First-principles data

gas-phase dissociation WOCl4(SMe2) → WOCl4 + Me2S by r²SCAN-D4//ωB97X-D3(BJ) (remark: not checked against measurements) → BDE(0 K) 0.68 eV
gas-phase dissociation 4-NCC6H4NH2 → C7H4N (SMILES N#Cc1cc[c]cc1) + NH2, parent molecule: 4-aminobenzonitrile by r²SCAN-D4//ωB97X-D3(BJ) (remark: not checked against measurements) → BDE(0 K) 4.30 eV
the gas-phase dissociation AgCl(PH3) → Ag(PH3) + Cl by CCSD(T)//ωB97X-D3(BJ) (remark: not checked against measurements) → BDE(0 K) 4.31 eV
gas-phase dissociation n-C4H10 → nPr + CH3, parent molecule: butane by ωB97M-V//ωB97X-D3(BJ) (remark: not checked against measurements) → BDE(0 K) 3.77 eV